First-principles data

| formula | symmetry | method | density ρ [g/cm³] | mean distance to the closest neighbouring atom [Å] | mean Se–neighbor distance (6 nearest neighbors) [Å] |
|---|---|---|---|---|---|
| Pb2CdSe3 | C2/m | r2SCAN | 7.738 | 2.918 | 3.015 |